DFT results

Rb4I3BrF4 (space group Amm2) by PBEsol → volume 28.8 Å³/atom
Ni1 S6 Ta2 (space group #12), two-dimensional structure, 1-layer-thick film by HSE12s (remark: doubtful) → computed band gap 0.39 eV